1. O8 Si1 Ti2 Zr1 in No. 89: PBEsol ΔE$_{f}$ -2.80 eV/atom
2. C2 La2 Ni2 Si1 Sn1 in No. 99: WC ΔE$_{f}$ -0.27 eV/atom